We ran r2SCAN on HfO₂ in the polar orthorhombic Pca2₁ phase with Y on 6.25% of the cation sublattice, layered by filling adjacent cation planes ⊥ b in turn, and charge-compensating vacancies on 1.56% of O sites (zero stress, Hf₃₀Y₂O₆₃ supercell, lowest-energy unconstrained polarization switching path found for 32 formula units) (remark: not checked against measurements) and found that its activation barrier for ferroelectric switching is 54.1 meV per formula unit. We ran RPBE//rev-vdW-DF2 on the reaction Al(CH3)3* → Al(CH3)2* + CH3* on Al-terminated θ-CuAl2(001) precovered with 8.2 Cl per nm² (1.46 nm² cell) (remark: the surface itself rearranges; the layer rearranges into a higher form than its reference, and a lower one may exist; any barrier to entering the layer is left out) and found that its transition-state energy referenced to the vapor-phase reactant is 1.41 eV. When an O atom (neighbours Ga at 1.78 Å (which has 3 O), Zn at 1.90 Å (4 O), In at 2.10 Å (5 O); 2.86 Å from the defect) at an O vacancy (charge +1; the missing O was bonded to 1 In and 2 Ga; nearest metals Ga at 1.8 Å, Ga at 1.8 Å, In at 2.3 Å, Zn at 3.1 Å and Ga at 3.4 Å) in a-In–Ga–Zn–O with cation ratio In:Ga:Zn = 1:1:2 is calculated with LAK on r²SCAN geometries (remark: a learned potential made the glass; this form is never the stable one in HSE06), the local s spin magnetization inside the PAW sphere is 0.003 electrons and the α minus β p-electron population in the atom's PAW sphere is 0.048 electrons. We ran LAK ΔSCF on r²SCAN geometries on an In atom (with a share of the trapped electrons; neighbours O at 2.13, 2.13, 2.22, 2.52 and 2.63 Å; nearest metal In at 3.15 Å; 1.77 Å from the defect) at an O vacancy (charge 0; the missing O was bonded to 3 In; nearest metals In at 1.8 Å, In at 1.8 Å, In at 2.1 Å, Ga at 3.6 Å and Zn at 3.7 Å) in a-In–Ga–Zn–O with cation ratio In:Ga:Zn = 3:1:2 (remark: not checked against measurements; a learned potential made the glass) and found that its In 3d core-level binding energy shift relative to the In average in the defect-free film is -0.39 eV. We ran HSE06 on a-Ga₂O₃:O_i (site where the 0 charge state forms a peroxide anion, each O coordinated to two Ga, at 1.97 and 1.98 Å for one O and 1.94 and 1.95 Å for the other) (remark: a learned potential made the glass; not checked against measurements, and a related check on crystals missed; the RPA puts such levels lower in energy; one site in one model) and found that its (0/2-) charge transition level below the CBM is 1.57 eV. When breaking of the Si–O bond in the SiO₂ model compound Si(OH)₂F-OSi(OH)₃ by HF combined with ethanoic acid under aqueous conditions (associative mechanism, 3 additional explicit waters, preformed etchant complex at 1 mol/L) is calculated with LC-ωPBE-D3(BJ)/SMD//B3LYP-D4 (remark: this method missed its lab check), the Gibbs free energy of the product complex relative to the separated reactants at 25 °C is 4.7 kJ/mol. We ran r2SCAN on La-substituted wurtzite AlN (16.7% of all cation sites) with substitution limited to every second c-plane cation layer (no applied stress, Al₄₀La₈N₄₈ supercell, polarization reversed uniformly by way of the layered hexagonal phase) (remark: not checked against measurements) and found that its activation barrier for ferroelectric switching is 314.2 meV per formula unit, its ΔE(reversed − initial), same dopant site occupancy is 0.0 meV per formula unit and its spontaneous polarisation along c, taken as half the switched charge is 121.7 μC/cm2. We ran r2SCAN on H interstitial in amorphous In-Ga-Zn-O (In:Ga:Zn = 1:2:1) (171-atom supercell, sample 3, EF at the CBM, referenced to ½H₂) (remark: a learned potential made the glass; not checked against measurements) and found that its lowest defect formation energy over all sites, charge state +1 is -1.02 eV and its formation energy at the energetically preferred site for net charge -1, taking only the hydride form for the -1 state is 0.84 eV. We ran PBEsol on Pca21-phase ZrO₂ with silicon on 6.25% of its cation sites and charge-uncompensated vacancies on 1.56% of its O sites (zero external stress, single Zr₃₀Si₂O₆₃ SQS cell, concerted ferroelectric switching via tetragonal geometry) (remark: the same calculation in r2SCAN+rVV10 missed its lab check; real films switch at far lower fields) and found that its intrinsic coercive field from the maximum slope of the switching path, forward is 25.0 MV/cm and its Ec,int from the path's maximum slope, backward direction is 9.7 MV/cm. We ran HSE06 on r²SCAN geometries on a Zn atom (bonded to 5 O; 3.91 Å from the defect) at interstitial H (charge +1; as a hydroxyl; nearest metals Ga at 2.5 Å, Zn at 2.5 Å, Zn at 2.9 Å, In at 3.1 Å and In at 3.4 Å) in amorphous InGaZnO4 of low density (5.24 g/cm³) (remark: such values missed their lab check; a learned potential made the glass) and found that its zinc-67 quadrupolar coupling C_Q is 22.6 MHz. We ran r2SCAN on (Zn, O)-codoped GaN in the layered hexagonal structure (buckling fixed at zero, 8.33% cation and 8.33% anion substitution, respectively) (no applied stress, one SQS realization with cell contents Ga₄₄Zn₄N₄₄O₄) (remark: not checked against measurements) and found that its unit-cell dimension a is 3.308 Å and its cell parameter c is 4.745 Å. When an O atom (bonded to 1 In and 3 Zn; 2.52 Å from the defect) at an O vacancy holding two H (charge 0; as two H on metals; the missing O was bonded to 3 In; nearest metals In at 2.0 Å, In at 2.3 Å, In at 2.8 Å, Zn at 3.5 Å and Zn at 3.6 Å) in amorphous InZnO_x (In/Zn = 1/5) is calculated with HSE06 on r²SCAN geometries (remark: such values missed their lab check; a learned potential made the glass), the ¹⁷O quadrupole coupling C_Q (eQV_zz/h) is -2.21 MHz.